| Compound | Symmetry | Functional | Remark | Excess enthalpy over a mechanical mixture of Cm Ga$_4$AlBN$_4$Sb$_2$ and Cm Ga$_4$AlBN$_4$Bi$_2$ [meV atom⁻¹] |
|---|---|---|---|---|
| Ga4AlBN4BiSb | Cm | r2SCAN | doubtful: the cell and its end members may not have kept one structure | 27.78 |